We ran r2SCAN+rVV10 on LiBC (P63/mmc) and found that its net magnetic moment μ is 0.00 μB/atom.
We ran DFT (r2SCAN) on Ba$_{2}$LaTaO$_{6}$ (#14) and found that its net magnetic moment μ is 0.00 μB/atom.
When Th$_{5}$O$_{8}$Te$_{2}$ (#139) is calculated with r2SCAN+rVV10, the net magnetic moment μ is 0.00 μB/atom.
When HgSb2O6 (P-31m) is calculated with r2SCAN+rVV10, the net magnetic moment μ is 0.00 μB/atom.
When Zr2ReCu (Fm-3m) is calculated with r2SCAN+rVV10, the net magnetic moment μ is 0.00 μB/atom.
We ran DFT-LDA on LaZn$_{2}$ (#227) and found that its net magnetic moment μ is 0.00 μB/atom.
We ran vdW-DF-cx on Cu2ZrBr6 (R-3) and found that its net magnetic moment μ is 0.00 μB/atom.
We ran DFT (r2SCAN) on Nd$_{6}$Cu$_{16}$Al$_{7}$ (#225) (remark: 4f moments left out) and found that its net magnetic moment μ is 0.00 μB/atom.
We ran DFT (r2SCAN) on Tb2ScNi2 (C2/m) (remark: 4f moments left out) and found that its net magnetic moment μ is 0.00 μB/atom.
When Na$_{3}$TaI$_{2}$F$_{6}$ (#147) is calculated with r2SCAN+rVV10, the net magnetic moment μ is 0.00 μB/atom.
When HgFe12O13Cl12 (P-1) is calculated with r2SCAN+U+rVV10 (remark: the magnetic order is undecided), the net magnetic moment μ is 0.26 μB/atom.
When potassium tetrabromoplatinate (#123) is calculated with r2SCAN+rVV10, the net magnetic moment μ is 0.00 μB/atom.